First-principles data

1. near-interfacial V_O (F added) in GeO2/Ge(001), 0.4 Å into the a-GeO2 from interface 1: HSE06 (remark: one site in one model; a metastable level; this method missed its lab check) transition level above valence band of Ge (+1/0) 0.58 eV, transition level above valence band of Ge (0/-1) 0.50 eV